Simulation summary

## am-SiO$_{2}$ with a surface OH concentration of 4.1 per nm², C atom (in a molecule with no bond to the surface; bonded to H, 2 C and Zr; one of 5 alike) of intact adsorbed ZrCp(NMe2)3, coverage 0.69 per nm²
PBEsol ΔSCF on r2SCAN+rVV10 geometries results
remark: its lab check passed, but had no case like this; one small patch, and a learned potential made the glass; the surface is metastable, as it has a lower form; at best metastable, as a reacted form is lower
C 1s BE (vs. E$_{vac}$ of the adsorbate-free surface, one-point calibration to experiment): 290.53 eV

## amorphous InGaZnO$_{4}$ with a low mass density of 5.53 g cm⁻³, In atom (bonded to 5 O; 3.12 Å from the defect) at interstitial H (charge +1; as a hydroxyl; nearest metals In at 2.6 Å, In at 2.6 Å, Ga at 2.8 Å, Zn at 3.1 Å and In at 3.1 Å)
r2SCAN meta-GGA results
remark: such values missed their lab check, which had only other elements; a learned potential made the glass; includes a lasting rearrangement of the glass
indium-115 quadrupolar coupling C_Q: -162 MHz
quadrupolar asymmetry: 0.61